DFT results

Q: What does LDA give for wurtzite AlN alloyed with Y at 16.7% of cation sites, where Y-containing and Y-free basal cation planes alternate (stress-free, Al40Y8N48 cell, single domain) (remark: the same calculation in r2SCAN+rVV10 missed its lab check)?
A: The 33 component of the piezoelectric strain tensor d is 9.5 pm/V, the 31 component of the piezoelectric strain tensor d is -4.0 pm/V, the 15 component of the piezoelectric strain tensor d is -5.2 pm/V and the d33,f (clamped film, along c) is 6.05 pm/V.

Q: What does r2SCAN+rVV10 give for an isolated slab with 6 metal-atom layers built from bulk antipolar Pbca Hf0.5Zr0.5O2 in the (100) orientation (indexed on a 10.0 × 5.2 × 5.1 Å cell, Hf and Zr in alternate planes, bare) (remark: not checked against measurements)?
A: The mean cation q_Bader (cation layer 1 from the surface, two-face average) is 2.58 e, the mean cation q_Bader (cation layer 2 from the surface, two-face average) is 2.66 e and the mean cation q_Bader (cation layer 3 from the surface, two-face average) is 2.67 e.

Task: estimate the r2SCAN+rVV10 result for the reaction N-H* + Mo(NMe2)4 → N-Mo(NMe2)3* + HNMe2 (Mo(NMe2)4 = tetrakis(dimethylamido)molybdenum) at a full inhibitor layer of acetylacetone (enol) (bound by Hacac + NH2* → C5H7O2* + NH3; 3.4 per nm²), less one molecule per cell, on a-Si3N4 surface bearing 4.3 NH2 groups and 4.3 NH groups per nm² (1.16 nm² cell) (remark: not checked against measurements; its edge-sharing tetrahedra may be unusually reactive; one patch of a glass that a learned potential made; the slab has a lower form).
Answer: transition-state energy relative to the separated reactants 2.64 eV, activation barrier from the adsorbed state 3.67 eV, TS energy on the inhibited surface relative to that on the uninhibited surface, each at its best site 2.76 eV and net reaction energy with reactants and products at infinite separation 0.99 eV

Task: estimate the HISS result for a Ga vacancy near the interface of amorphous Al2O3 on amorphous InGaZnO4 (0.4 Å into the amorphous InGaZnO4 from interface 1) (remark: one site in one model; includes a wider rearrangement of the stack; the same calculation in HSE06 missed its lab check).
Answer: (+1/-1) charge transition level above the VBM of amorphous InGaZnO4 2.47 eV and (+1/-3) charge transition level above the VBM of amorphous InGaZnO4 2.52 eV

Task: estimate the r2SCAN-D4//ωB97X-D3(BJ) result for the gas-phase ion-pair formation e⁻ + TeO2F2 → TeOF2⁺ + O⁻ + e⁻ (remark: not checked against measurements).
Answer: thermochemical onset at 0 K 11.44 eV

Task: estimate the r2SCAN result for interstitial O at the Σ7 (321)[-111] symmetric tilt grain boundary in CsCl-type RuAl (one solute atom per 1.00 nm²) (remark: not checked against measurements; the host has moments that may be an artifact).
Answer: solute-induced change in the work of separation per solute atom in the Rice-Wang model, solute staying where cleavage leaves it (negative = embrittling) -1.11 eV, change in work of separation per area, solute retained at the site exposed by cleavage -0.18 J m⁻² and E_FS^seg (interstitial site in bulk RuAl, solute unmoved by the cleavage, negative = binding) -2.12 eV

Task: estimate the LC-ωPBE-D3(BJ)/SMD//B3LYP-D4 result for Hf-O bond breaking by acid hydrolysis (H3O⁺, aqueous) in the Hf(OH)3-OHf(OH)3 cluster model of HfO2 (no further explicit waters, etchant at 1 mol/L, hydrolysis) (remark: this method missed its lab check; the metal has fewer neighbors than in many solids, so may react far more easily than its film; the metal may hold too few waters; with so few waters the separated reactants lie too high, so the etchant seems too reactive; ωB97M-V's barriers on metals are below measured ones; forms with a further bridge, which can be much lower, were left out).
Answer: ΔG‡ at 25 °C (maximum rise in G from the reactants or any prior minimum) 63.3 kJ/mol and log10(k_Eyring/s⁻¹) per bond at 25 °C with 1 mol/L etchant 1.7

Q: What does HSE06 give for carbon incorporated on the oxygen sublattice (C_O) in monoclinic ZrO2 (charge -1, spin 1/2, on the O site with 4 Zr at a mean 2.21 Å, about C1 symmetry, nucleus: Zr with 6 O at 2.07 to 2.32 Å and 1 C at 2.19 Å, 2.19 Å from the atom with the most spin) (remark: this charge is never the stable one; the isotropic part is numerically unsure by about 3 MHz; the isotropic part lacks core polarization)?
A: The ⁹¹Zr Fermi contact term A_iso is -36.5 MHz.

Task: estimate the r2SCAN+rVV10//rev-vdW-DF2 result for the reaction Ru(EtCp)(dmpd)* → Ru(dmpd)* + (EtCp)* on Ru(0001) precovered with 5.0 H per nm² (1.59 nm² cell, dmpd: 2,4-dimethylpentadienyl) (remark: the same calculation in rev-vdW-DF2 missed its lab check on clean surfaces' barriers; the search may have missed a lower arrangement of the layer; DFT didn't follow the whole path; the saddle is mainly another motion than the bond's breaking; the clean surface's value is doubtful).
Answer: transition-state destabilization relative to the clean surface, both energies referenced to the gas (positive = less stable) 0.21 eV

Task: estimate the r2SCAN + T-matrix and Boltzmann transport result for Ti on B's site in BN in F-43m (charge +1, no free-carrier scattering, 1e20 defects/cm³) (remark: this method missed its lab check on dopants that give free carriers; the defect's scattering is probably a little low).
Answer: mean phonon scattering rate at 3 THz due solely to defect-induced IFC changes 0.61 ns⁻¹, mean phonon scattering rate at 4 THz due solely to defect-induced IFC changes 2.1 ns⁻¹, mean phonon scattering rate at 6 THz due solely to defect-induced IFC changes 16 ns⁻¹, mean phonon scattering rate at 8 THz due solely to defect-induced IFC changes 99 ns⁻¹, mean phonon scattering rate at 12 THz due solely to defect-induced IFC changes 250 ns⁻¹ and mean phonon scattering rate at 16 THz due solely to defect-induced IFC changes 130 ns⁻¹

Q: What does r2SCAN+rVV10 give for GaN, layered hexagonal, buckling suppressed by constraint, Gd dopant on 41.7% of cation sites (stress-free, one quasi-random Ga28Gd20N48 cell)?
A: The average volume per cation is 28.27 Å3 and the c/a is 1.337.

Task: estimate the transition-state theory on rev-vdW-DF2//r2SCAN+rVV10 result for the reaction O-AlEt2* + NH3 → O-AlEt(NH2)* + C2H6 (co-reactant's ligand exchange; following O-H* + AlEt3 → O-AlEt2* + C2H6; the grafted Al is bonded to one O and one OH of the surface) on alpha-cristobalite SiO2 (101) surface, single silanol coverage 4.9 /nm² (1.63 nm² cell) (remark: r2SCAN+rVV10 missed its lab check on barriers).
Answer: log k (base 10, s⁻¹) referenced to the adsorbed state, T = 400 °C 7.6

Task: estimate the r2SCAN result for an In atom (with a share of the trapped electrons; neighbours O at 2.08, 2.10 and 2.23 Å; nearest metal Zn at 2.66 Å; 1.57 Å from the defect) at an O vacancy holding one H (charge -1; as H on metal; the missing O was bonded to 1 In and 3 Zn; nearest metals In at 1.6 Å, In at 1.8 Å, Zn at 2.0 Å, Zn at 3.6 Å and In at 3.9 Å) in a-InGaZnO4 model prepared by cooling at 270 K/ps (remark: such values missed their lab check, which had only other elements; a learned potential made the glass; metals trap two of the electrons, and in HSE06 such forms are almost never as stable as charge +1; includes a lasting rearrangement of the glass).
Answer: C_Q(¹¹⁵In) 333 MHz and η (EFG) 0.83

Q: What does r2SCAN+rVV10 give for Mo adatom on free-standing single-layer hexagonal BN with a four-atom vacancy (one N plus its three nearest neighbours) and 6 O-substituted rim atoms (remark: not checked against measurements; the top is a crossing of two electronic states; assumes that the spin changes freely)?
A: The permeation barrier across the sheet, referenced to the landing site is 1.12 eV.

Task: estimate the PBEsol result for interstitial gold diffusion in C in #227 (path: the lowest for long-range travel, charge -1).
Answer: migration energy barrier 7.10 eV

Q: What does ωB97X-D3(BJ) give for the transition state of the gas-phase reaction Hf(CH3O)3Cp + HOSiH2OSiH2OH → Hf(OSiH2OSiH2OH)(CH3O)3 + CpH (singlet path, step 1 of 2; path: direct proton transfer from the second OH; second reactant: a molecular model of a pair of neighbouring silanols; surface modeled: silica)?
A: The d(Hf–O) for the bond formed by the reaction is 2.39 Å, the Mayer bond order of the Hf–O bond formed in the reaction is 0.28, the d(H–C) for the bond formed by the reaction is 1.38 Å, the Mayer bond order of the H–C bond formed in the reaction is 0.49, the d(H–O) for the bond formed by the reaction is 2.89 Å and the Mayer bond order of the H–O bond formed in the reaction is 0.00.